Computed values

Rh on Al's site in MgAl2O4 spinel (Fd-3m) was studied in r2SCAN meta-GGA (remark: this charge state isn't settled), where its shortest Rh–O bond length, q = -1 equals 2.10 Å, its Rh off-site displacement, q = -1 equals 0.01 Å, its shortest Rh–O bond length, q = -2 equals 2.10 Å and its Rh off-site displacement, q = -2 equals 0.02 Å.
Within DD-RSH-CAM, a substitutional Rh impurity at the La site in rhombohedral perovskite LaAlO₃ is found to have a shortest Rh–O bond length, q = 0 of 1.89 Å, a Rh off-site displacement, q = 0 of 1.00 Å, a shortest Rh–O bond length, q = -1 of 2.11 Å, a Rh off-site displacement, q = -1 of 0.88 Å, a shortest Rh–O bond length, q = -2 of 2.33 Å and a Rh off-site displacement, q = -2 of 0.53 Å.
A substitutional Rh impurity at the Ce site in ceria (CeO₂) (Fm3̄m) was studied in HSE06 hybrid DFT, where its shortest Rh–O bond length, q = +4 equals 1.92 Å, its Rh off-site displacement, q = +4 equals 0.46 Å, its shortest Rh–O bond length, q = 0 equals 2.07 Å, its Rh off-site displacement, q = 0 equals 0.03 Å, its shortest Rh–O bond length, q = -1 equals 2.13 Å and its Rh off-site displacement, q = -1 equals 0.00 Å.